## gadolinium tantalum oxide (GdTa$_{3}$O$_{9}$) (space group P2$_{1}$/m), (001)-oriented surface, terminated by 2 O over Gd, from the bulk band edges
DFT (r2SCAN) results
electron affinity (EA): 3.20 eV

## MnOF (space group C2/m), (100) surface, ending in F over Mn2O2, from the bulk band edges
hybrid DFT (HSE06) results
electron affinity (EA): 5.41 eV

## Pd1 S3 Si1(100) slab (space group C2/m), terminated by S over S and Pd, from the bulk band edges
hybrid DFT (HSE06) results
electron affinity (EA): 4.40 eV

## C$_{7}$H$_{9}$Cl$_{4}$Hg$_{2}$NO(010) slab (space group P$\bar{1}$), terminated by H (out of CNH$_{2}$) over H, C (out of 3 C), half a layer of C, H, H, CH, half a layer of C, 2 C (out of 3 C), H, CNH (out of CNH$_{2}$) and O, from the bulk band edges
r²SCAN+rVV10 results
electron affinity (EA): 2.04 eV